## rhombohedral perovskite LAO, La-site vanadium, on 1 of 8 sublattice sites
PBEsol results
ΔE$_{sub}$: 5.56 eV

## A15 Nb$_3$Si (Pm$\bar{3}$n), Nb-site Ca (Ca$_\text{Nb}$), on 1 of 24 sublattice sites
vdW-DF3-opt1 results
remark: doubtful: it includes the strain energy of another functional's geometry
ΔE$_{sub}$: 2.14 eV

## Pd2AgSn4 (R-3m), As substituting for Sn (10-fold site), 1 in 16
MACE-MPA-0 (machine-learned potential) results
ΔE$_{sub}$: 0.31 eV

## La2AgZn4Ge3 (C222), Sn substituting for Ge (4-fold site), 1 in 9
TM results
remark: doubtful: it includes the strain energy of another functional's geometry
ΔE$_{sub}$: -0.16 eV

## 4Hc-tantalum diselenide, Ta-site Na (Na$_\text{Ta}$) (site 1 of 2), on 1 of 12 sublattice sites
optB88-vdW results
remark: doubtful: it includes the strain energy of another functional's geometry
ΔE$_{sub}$: 1.77 eV

## Ta2WAl (P4/mmm), Ge substituting for Al, 1 in 8
r²SCAN results
ΔE$_{sub}$: 0.26 eV

## lanthanum yttrium lutetium oxide (La$_2$Y$_2$Lu$_2$O$_9$) (P$\bar{3}$m1), Y-site Zr (Zr$_\text{Y}$), on 1 of 6 sublattice sites
r²SCAN results
ΔE$_{sub}$: 1.77 eV

## vanadium ruthenium germanide (V$_5$RuGe$_2$) (P$\bar{4}$m2), Ru-site Fe (Fe$_\text{Ru}$), on 1 of 4 sublattice sites
r2SCAN+rVV10 results
ΔE$_{sub}$: 1.15 eV

## hafnium titanium germanide (Hf$_3$Ti$_2$Ge$_3$) (P6$_3$/mcm), Ge-site Si (Si$_\text{Ge}$), on 1 of 12 sublattice sites
PBEsol results
ΔE$_{sub}$: -0.18 eV

## TaCoCuAl intermetallic (P4mm), Co-site Au (Au$_\text{Co}$), on 1 of 8 sublattice sites
HSE06 results
ΔE$_{sub}$: 0.68 eV

## niobium sulfide (Nb$_3$S$_5$) (P1), Nb-site Ta (Ta$_\text{Nb}$) (site 3 of 6), on 1 of 12 sublattice sites
PET-MAD-S 1.6 (machine-learned potential) results
ΔE$_{sub}$: 0.18 eV

## In5GaP4As2 (P-4m2), Sb substituting for P (next to 4 In), 1 in 8
r²SCAN results
ΔE$_{sub}$: 0.61 eV